A substitutional Sb impurity at the Mg site (site 1 of 2) in Mg<sub>3</sub>CdO<sub>4</sub> (Pmn2<sub>1</sub>, no. 31) (substituted fraction x = 1/12) was studied in HSE06 hybrid DFT, where its calculated widest DOS gap near the Fermi level E<sub>F</sub> equals 2.377 eV and its calculated gap between the highest occupied and lowest unoccupied levels equals 0.000 eV. A substitutional Zr impurity at the vanadium site in BaMgAg<sub>2</sub>V<sub>2</sub>O<sub>8</sub> (P-3, no. 147) (dopant: Zr, 16.7%) was studied in HSE06 hybrid DFT, where its calculated widest DOS gap near the Fermi level E<sub>F</sub> equals 2.771 eV, its calculated gap between the highest occupied and lowest unoccupied levels equals 1.174 eV, its total magnetization of the cell equals 1 μB and its largest local magnetic moment (spin contribution) equals 0.427 μB. Within r2SCAN meta-GGA, neutral interstitial Rb in RbAgSiF<sub>6</sub> (P312, no. 149) (27-atom supercell) is found to have a calculated widest DOS gap near the Fermi level E<sub>F</sub> of 3.200 eV and a calculated gap between the highest occupied and lowest unoccupied levels of 0.000 eV. Within r2SCAN+D3(BJ), Ga<sub>4</sub>AsSb<sub>3</sub> (Cm, no. 8) is found to have a calculated widest DOS gap near the Fermi level E<sub>F</sub> of 0.358 eV and a calculated gap between the highest occupied and lowest unoccupied levels of 0.358 eV. Experimentally, GaAs0.25Sb0.75 (alloy, F-43m) has a band gap of 0.68 eV (polycrystal, 300 K, optical). A neutral vacant Zn site (next to 3 S and 1 Te) in HgZn<sub>3</sub>STe<sub>3</sub> (P3m1, no. 156) (32-atom supercell) was studied in HSE06 hybrid DFT, where its calculated widest DOS gap near the Fermi level E<sub>F</sub> equals 1.359 eV and its calculated gap between the highest occupied and lowest unoccupied levels equals 0.000 eV. Within CAM-B3LYP, TeSe3O (P1) is found to have a calculated widest DOS gap near the Fermi level E<sub>F</sub> of 4.667 eV and a calculated gap between the highest occupied and lowest unoccupied levels of 4.667 eV. HfGeO<sub>4</sub> (I4<sub>1</sub>/a, no. 88) was studied in RS-DDH, where its calculated widest DOS gap near the Fermi level E<sub>F</sub> equals 6.772 eV and its calculated gap between the highest occupied and lowest unoccupied levels equals 6.772 eV. Within vdW-DF-cx, In2Ga3Al2N7 (Cm) is found to have a calculated widest DOS gap near the Fermi level E<sub>F</sub> of 1.286 eV and a calculated gap between the highest occupied and lowest unoccupied levels of 1.286 eV.